Calculated properties

formula & space group & case & lab value & functional & remark & result \\
\hline
monoclinic Y6Te3Se2 & C2/m & P-for-Se substitution, 1 of 6 replaced & - & PBEsol & - & substitution energy E_sub 0.06 eV \\
Te & P212121 & (010) surface, 4.2 Å film & Te (P3121): ionisation energy 4.9 eV (photoemission threshold) & HISS+SOC & - & VBM depth below vacuum 5.31 eV \\
trigonal FeCo3Pd2 & P3m1 & (11-20) surface plane, 3.9 Å thick film & - & r²SCAN & - & magnetization M 1.66 Bohr magnetons per atom \\
tetragonal Sc5As4S & I4/m & P-for-As substitution, 1 of 16 replaced & - & r²SCAN & - & mean density of states in a window of roughly ±0.4 eV centred on E_F 0.235 states/eV per atom \\
monoclinic Zn3Al2Sn3N8 & Pm & neutral Zn self-interstitial, 32 atoms/cell & - & r²SCAN & - & largest displacement magnitude among host-lattice atoms 2.834 Å \\
monoclinic NbWS4 & Cm & freestanding sheet, 1 monolayer & - & rev-vdW-DF2 & - & mean density of states in a window of roughly ±0.2 eV centred on E_F 0.485 states/eV per atom \\
AgZnGaTe3 & P1 & - & - & HSE06 & - & length of lattice vector a 4.365 Å; lattice parameter b 6.322 Å; cell parameter along the c axis 7.624 Å; density ρ 5.716 g cm⁻³; average nearest-neighbor distance 2.650 Å; mean Ga–neighbor distance (4 nearest neighbors) 2.653 Å \\
triclinic La8AuZn2 & P-1 & neutral vacant Zn site, 33 atoms/cell & - & r²SCAN & - & mean density of states in a window of roughly ±0.4 eV centred on E_F 1.147 states/eV per atom \\
trigonal Mg3Y3Rh2Zn & P31m & Hf-for-Y substitution, 1 of 9 replaced & - & r²SCAN+SOC & - & mean density of states in a window of roughly ±0.4 eV centred on E_F 0.630 states/eV per atom \\
rhombohedral Al7P5As2 & R3m & neutral vacant Al site (site 5 of 7), pure-element reservoirs, 56-atom supercell & - & vdW-DF-cx & doubtful: it includes the strain energy of another functional's geometry & defect formation energy 4.96 eV \\
orthorhombic FeCoNi3 & Cmcm & (001) surface plane, 13.9 Å thick film & - & PBEsol & - & magnetization M 1.29 Bohr magnetons per atom \\
orthorhombic V4AlGa & Cmmm & - & - & PET-MAD-S 1.6 (machine-learned potential) & - & ΔE_mix vs. I4/mmm V2Ga and I4/mmm V2Al 3.133 meV per atom \\
trigonal PdNi2Au3Sn6 & P-3m1 & (10-10) surface plane, 10.7 Å thick film & - & HSE06 & - & WF 4.41 eV \\
V6Mo5Ir & Immm & - & - & HSE06 & - & mean density of states in a window of roughly ±0.4 eV centred on E_F 0.442 states/eV per atom \\
Ge3N4 & I41/amd & Mn substituting for Ge (6-fold site), 1 in 12 & - & r²SCAN & - & total magnetization of the cell 3 μ_B; maximum local spin moment 2.945 μ_B \\
monoclinic HfZrS4 & C2/m & freestanding sheet, 1 monolayer & - & HISS & - & electron affinity (EA) 5.03 eV \\
tetragonal Cs2ReFBr5 & I4mm & (100) surface plane, 7.5 Å thick film & - & HSE06 & not the ground state & magnetization M 0.33 Bohr magnetons per atom \\
rhombohedral MgLa2FeO6 & R-3 & - & - & PBEsol & - & mean density of states in a window of roughly ±0.4 eV centred on E_F 0.362 states/eV per atom; spin polarization ratio near the Fermi energy -99.87 %; maximum local spin moment 1.609 μ_B \\
1T-PdSe2 & P-3m1 & (11-20) surface plane, 7.5 Å thick film & - & rMGGAC & - & mean density of states in a window of roughly ±0.2 eV centred on E_F 0.439 states/eV per atom \\
monoclinic CuIn2Sb2 & P2_1/c & (001) surface plane, 11.2 Å thick film & - & PBEsol & - & mean density of states in a window of roughly ±0.2 eV centred on E_F 0.399 states/eV per atom \\
PtCuTe4 & P2/m & Ag substituting for Cu, 1 in 8 & - & r²SCAN & - & mean density of states in a window of roughly ±0.4 eV centred on E_F 0.465 states/eV per atom \\
tetragonal Sc2Rh5ZnB2 & P4/mbm & Ga-for-B substitution, 1 of 8 replaced & - & SOGGA11 & doubtful: it includes the strain energy of another functional's geometry & substitution energy E_sub 1.11 eV \\
monoclinic LuPd2Au2 & C2/m & - & - & PET-OMat-S (machine-learned potential) & - & average volume per atom 17.9 Å3/atom \\
Fe2CoNi4 & I4/mmm & (110) surface, 7.0 Å film & - & r²SCAN & - & WF 4.56 eV \\